Task: estimate the HSE06 result for GdB3O6 in R-3c.
Answer: computed lowest direct bandgap 6.08 eV

Task: estimate the HSE06 result for La3ZnTiS7 in P6_3.
Answer: computed lowest direct bandgap 1.78 eV and computed Eg^SOC 1.78 eV